An O atom (bonded to 1 In and 1 Ga; 2.41 Å from the defect) at interstitial H (charge +1; as a hydroxyl; nearest metals In at 2.5 Å, Ga at 2.6 Å, In at 2.7 Å, In at 2.7 Å and In at 2.7 Å) in a-InGaZnO (In:Ga:Zn = 3:1:1) was studied in r2SCAN (remark: not checked against measurements; a learned potential made the glass; without the cell's charged background, about 0.2 eV higher per unit of positive charge; with the core hole its sign may differ), where its initial-state O 1s core-level binding energy shift relative to the O average in the defect-free film equals -0.60 eV and its O 1s BE shift (initial state only, same atom, defective minus pristine) equals 0.17 eV. Within r2SCAN, an O atom (bonded to 1 Ga and 3 Zn; 2.71 Å from the defect) at an O vacancy holding one H (charge -1; as H on metal; the missing O was bonded to 1 Ga and 3 Zn; nearest metals Zn at 1.8 Å, Zn at 1.9 Å, Zn at 1.9 Å, Ga at 2.3 Å and Zn at 3.2 Å) in amorphous Ga-Zn-O with Ga:Zn = 1:2 (remark: not checked against measurements; a learned potential made the glass; metals trap two of the electrons, and in HSE06 such forms are almost never as stable as charge +1; without the cell's charged background, about 0.2 eV higher per unit of positive charge; with the core hole its sign may differ) is found to have an initial-state O 1s core-level binding energy shift relative to the O average in the defect-free film of 0.02 eV and an O 1s BE shift (initial state only, same atom, defective minus pristine) of -0.16 eV. An O atom (bonded to 1 In, 1 Ga and 2 Zn; to 1 In, 1 Ga and 1 Zn without the defect; 3.24 Å from the defect) at an O vacancy with one H 2.1 Å away (charge -1; as H on metal; the missing O was bonded to 1 Ga and 2 Zn; the metals nearest to the vacant site are Zn at 1.4 Å, Ga at 1.6 Å, Zn at 2.8 Å, Zn at 3.4 Å and Zn at 3.6 Å) in amorphous-phase InGaZnO₄ was studied in r2SCAN (remark: not checked against measurements; a learned potential made the glass; metals trap two of the electrons, and in HSE06 such forms are almost never as stable as charge +1; without the cell's charged background, about 0.2 eV higher per unit of positive charge; with the core hole its sign may differ), where its initial-state O 1s core-level binding energy shift relative to the O average in the defect-free film equals 0.41 eV and its O 1s BE shift (initial state only, same atom, defective minus pristine) equals 0.14 eV. The model's only O atom bonded to three Al and one Pt in the amorphous Al2O3 in a stack of amorphous Al2O3 between Pt(111) electrodes was studied in PBEsol on r²SCAN geometries (remark: atoms' shifts narrowly missed their lab check; one small model of the interface; the shift's zero is unsure by a few tenths of an eV), where its initial-state O 1s binding-energy shift (relative to the mean line 3 to 5.5 Å from the metal in the amorphous Al2O3) equals 0.51 eV.